Simulation summary

the reaction RhCl(CO)* → RhCl* + CO* on Si-terminated MnP-type RhSi(011) (axes b < a < c) / rev-vdW-DF2 (remark: the barrier may be far too high, as the path may not begin at the reactant's lowest pose) / Rh-C distance in the transition state (breaking bond): 2.67 Å / magnitude of the transition state's imaginary frequency (rigid slab): 77 cm-1 / net Bader charge on the adsorbate in the transition state: -0.85 e / zero-point correction to the forward barrier: -0.02 eV
the reaction Rh(cod)(Cp)* + H* → Rh(cod)* + CpH* on Rh(211), cod: 1,5-cyclooctadiene / rev-vdW-DF2 (remark: the saddle is only one stage's, and another may be higher; a lower path, on which other bonds change too, may exist; DFT didn't follow the whole path) / Rh-C distance in the transition state (breaking bond): 2.93 Å / C-H distance in the transition state (forming bond): 1.15 Å / magnitude of the transition state's imaginary frequency (rigid slab): 44 cm-1 / net Bader charge on the adsorbate in the transition state: -0.12 e / zero-point correction to the forward barrier: 0.10 eV
reaction Rh(acac)(CO)2* → Rh(acac)(CO)* + CO* on Al/Rh-terminated RhAl(110), acac: acetylacetonate / rev-vdW-DF2 / Rh-C distance in the transition state (breaking bond): 3.13 Å / magnitude of the transition state's imaginary frequency (rigid slab): 42 cm-1 / net Bader charge on the adsorbate in the transition state: -0.99 e / zero-point correction to the forward barrier: -0.01 eV